1. SiO2 on Si(001) under 1.5% biaxial tension, Si dangling bond (backed by two Si and one O) (charge 0; spin moment 1 μB; 0.8 Å into the Si from the interface; nearest its centre are Si at 0.0 Å, O at 1.6 Å and Si at 2.3 Å) in a stack: PBEsol on HSE06 geometries (remark: atoms' shifts narrowly missed their lab check; one small model of the interface) initial-state O 1s binding-energy shift caused by the defect (one atom 4.1 Å from the defect's centre) 0.07 eV
2. an isolated pair of neutral Na and K atoms, lowest electronic state found, head-on collision, by centre-of-mass energy: scalar-relativistic MP2 (remark: not checked against measurements) distance of closest approach (at 1000 eV) 0.4013 Å, distance of closest approach (at 3000 eV) 0.2428 Å
3. decomposition of surface-bound CHC to surface CH and a C adatom on Si-terminated tetragonal MoSi2(112): harmonic transition-state theory on rev-vdW-DF2 (remark: this method missed its lab check on barriers; the surface itself rearranges; a much lower path may exist) log10 of the backward rate constant in s⁻¹ (300 °C, per site at unit coverages) 0.4
4. bulk NiCl2 (R-3m), etch reaction NiCl2(s) + NMe3(g) → NiCl2(NMe3)(g): RPBE//r2SCAN+rVV10 (remark: only r2SCAN+rVV10 has a lab check's verdict) overall reaction energy per atom removed 0.12 eV
5. Al(dmap)Cl adsorbed on Al-terminated θ-CuAl2(001), dmap: 1-dimethylamino-2-propoxide: rev-vdW-DF2 shortest bond from adsorbate Al to surface Al 2.58 Å, shortest bond from adsorbate O to surface Al 1.90 Å, longest C-C bond length within the adsorbate 1.53 Å, Al-O bond length within the adsorbate 1.87 Å, C-O bond length within the adsorbate 1.45 Å, Al-N bond length within the adsorbate 2.10 Å
6. first transition state in the aqueous cleavage of the Si-F bond of Si(SiH3)3-F (a cluster model of silicon after a halogen's etch) by NH3, 3 further explicit waters, etchant at 1 mol/L, associative path; at this point: Si-N forms: B3LYP-D4/C-PCM Si-F distance (bond to the leaving group) 1.665 Å, magnitude of the imaginary frequency 39 cm-1, Si-N distance (forming bond) 3.420 Å, angle between the forming bond and the bond to the leaving group 166 degrees
7. alpha-Al2O3 (R-3c, rhombohedral), W interstitial (W_{i}), charge +1, spin 1/2, about Ci symmetry, nucleus: Al with 6 O at 1.83 to 1.98 Å, 3.69 Å from the atom with the most spin, mean of 2 alike: r2SCAN on HSE06 geometries (remark: the sign means little, as η is near 1) quadrupole coupling eQVzz/h of ²⁷Al 2.92 MHz
8. W2C (P-31m, trigonal), vacancy-assisted Mo migration, substitutional on the W site, paired with V_W: PBEsol on r2SCAN geometries (remark: not checked against measurements; activation energies built on it missed their lab check) migration barrier (along [001]) 2.85 eV, upper bound on the migration barrier (in all three dimensions) 3.20 eV, top of the highest hop in which the guest moves (above the lowest guest-vacancy pair) 2.61 eV
9. oxygen vacancy in a Ti3AlC(001)/m-HfO2(001)/Ti3AlC(001) electrode stack, N = 7.5×10¹³ cm⁻², 2.0 Å from the electrode's outermost plane at interface 1, site with 2 Hf and 1 Ti bonds: r2SCAN meta-GGA (remark: one site in one model; only its sign was checked against measurements) shift of the electron barrier (positive if the effective work function rises) 0.17 eV
10. α-Ge, complex of a substitutional P impurity and a F interstitial (P_{Ge}–F_{i}), C_3v configuration in the 0 charge state, lattice constants fixed at measured values: DFT (PBEsol) (remark: the cell may be too small) bond length F-Ge (the shortest at the defect, 64-site cell, one k-point) 2.094 Å, mean distance from P to 3 Ge neighbours (for the defect's P, 64-site cell, one k-point) 2.409 Å
11. gas-phase reaction YMe3 + H2O → YMe2(OH) + CH4: PBE0-D3(BJ) magnitude of the transition state's imaginary frequency 298 cm-1, O-H distance in the transition state (breaking bond) 1.078 Å, Y-C distance in the transition state (breaking bond) 2.443 Å, C-H distance in the transition state (forming bond) 1.685 Å, Y-O distance in the transition state (forming bond) 2.275 Å
12. amorphous indium gallium zinc oxide with an atomic ratio of In:Ga:Zn = 1:3:2, Ga atom (bonded to 4 O; 3.96 Å from the defect) at an O vacancy (charge +2; the missing O was bonded to 2 In and 2 Zn; nearest metals In at 2.0 Å, In at 2.2 Å, Zn at 2.7 Å, Zn at 3.2 Å and Zn at 3.7 Å): LAK on r2SCAN geometries (remark: such values missed their lab check; a learned potential made the glass) quadrupole coupling C_Q of ⁷¹Ga 14.2 MHz